Simulation summary

When the Hg_S× defect (next to 3 Hg and 1 Zn) in HgZn₂SSe₂ (Pm) (24-atom cell, from the pure elements) is calculated with AM05 (remark: doubtful: it includes the strain energy of another functional's geometry), the formation energy is 2.02 eV.